DFT results

SnSi4C in No. 44, external pressure of 8 GPa
functional: DFT-r2SCAN
lowest optical phonon frequency at Γ (imaginary shown as negative): 83.56 1/cm

LiMgTeI in No. 160
functional: PET-OMat-S+D3(BJ) (machine-learned potential)
lowest optical phonon frequency at Γ (imaginary shown as negative): 19.88 1/cm
average lattice thermal conductivity at 300 K: 2.303 W/(m·K)
in-plane (⊥ c) lattice thermal conductivity at 300 K: 2.599 W/(m·K)
κph ∥ c at 300 K: 1.712 W/(m·K)
average lattice thermal conductivity of the isotopically pure crystal at 300 K: 2.318 W/(m·K)

BaPdH6 in R-3m
functional: DFT-r2SCAN
lowest optical phonon frequency at Γ (imaginary shown as negative): 80.41 1/cm

TiAuGa in No. 216
functional: DFT-PBEsol
lowest optical phonon frequency at Γ (imaginary shown as negative): 181.8 1/cm
refractive index difference ne − no: 0.000

Ag2ZnPbS4 in No. 82
functional: SevenNet-0 (machine-learned potential)
lowest optical phonon frequency at Γ (imaginary shown as negative): 33.93 1/cm

ZnGa2S2Te2 in C2
functional: DFT (LDA)
lowest optical phonon frequency at Γ (imaginary shown as negative): 66.66 1/cm

cadmium telluride in No. 194
functional: DFT-PBEsol
lowest optical phonon frequency at Γ (imaginary shown as negative): 62.40 1/cm

KNa2POS3 in No. 8, biaxial ε∥ = +3%, (001) plane
functional: DFT-PBEsol
lowest optical phonon frequency at Γ (imaginary shown as negative): 57.43 1/cm
direction-averaged optical dielectric constant: 3.477
long-wavelength index of refraction (isotropic average): 1.865

La2PdIrAl4 in Amm2
functional: PET-OMAD-S (machine-learned potential)
lowest optical phonon frequency at Γ (imaginary shown as negative): 44.72 1/cm

LaAuO3 in Ama2
functional: SevenNet-l3i5 (machine-learned potential)
lowest optical phonon frequency at Γ (imaginary shown as negative): 83.09 1/cm

CoIr7 in No. 225
functional: DFT-HSE06
lowest optical phonon frequency at Γ (imaginary shown as negative): 108.0 1/cm

Sr2AgAuO4 in No. 12, biaxial ε∥ = +0.5%, (100) plane
functional: DFT-r2SCAN
lowest optical phonon frequency at Γ (imaginary shown as negative): 58.82 1/cm

RuPt in No. 123, applied [100]–[001] shear of +5.4%
functional: DFT (LDA)
lowest optical phonon frequency at Γ (imaginary shown as negative): 143.0 1/cm

FrAgCu2Se2 in C2/m, -1% biaxial strain in the (010) plane
functional: DFT-r2SCAN
lowest optical phonon frequency at Γ (imaginary shown as negative): 44.10 1/cm
direction-averaged optical dielectric constant: 4.833
long-wavelength index of refraction (isotropic average): 2.199

In2O3 in P63/mmc, at 4 GPa
functional: DFT-HSE06
lowest optical phonon frequency at Γ (imaginary shown as negative): 69.92 1/cm

In5NP2As2 in No. 160, biaxial ε∥ = -1.6%, (0001) plane
functional: MACE-MPA-0 (machine-learned potential)
lowest optical phonon frequency at Γ (imaginary shown as negative): 32.91 1/cm